DFT results

formula  space group  system  experiment  functional  remark  result
Al2PAs  R3m, No. 160  neutral V_P center (site 2 of 2), 32-atom supercell, elemental reference states  -  PBE+D3(BJ)  doubtful: it includes the strain energy of another functional's geometry  E_form 4.3 eV
chalcopyrite copper indium sulfide  -  (110) face, slab thickness = 5.9 Å  CuInS2 (I-42d): ionisation energy = 5.05 eV  GGA-PBEsol  -  ionisation energy 5.3 eV